DFT results

| Formula | Symmetry | Method | Remark | net magnetization [μ_B/atom] |
|---|---|---|---|---|
| Ga5 Ru1 U1 | P4/mmm | r²SCAN | not the ground state | 0.32 |